Simulation summary

NO adsorbed on Si0.5Ge0.5(100)-(2×1), with one Cl on each dimer atom, coverage 0.82 per nm², intact
functional: r²SCAN+rVV10
remark: the gap nearly closes, so it's sensitive to the cell and method; one random arrangement of the alloy; at best metastable, as a reacted form is lower in r2SCAN+rVV10
nearest nonbonded approach of adsorbate N to surface Cl: 3.10 Å
maximum change in N–O bond length upon adsorption: -0.002 Å